MgAg₆Al₂ (space group P4₂/mnm); r2SCAN; E_f: -0.07 eV/atom